{"compound": "BCl3 (trichloroborane)", "space_group": "P6_3/m, No. 176", "system": "P = 3 GPa", "method": "DD-r2SCANH", "calculated band gap [eV]": 7.6}